DFT results

Si on Hf's site near the interface of monoclinic HfO2(001) on amorphous SiO2, 5.8 Å into the monoclinic HfO2 from interface 1, at a site bonded to 7 O by HISS (remark: one site in one model; shallow levels aren't counted; includes a wider rearrangement of the stack) => thermodynamically stable charge state at E_F = E_VBM of monoclinic HfO2 2 e, defect charge state favoured when the Fermi level sits at the conduction-band minimum of m-HfO2 -2 e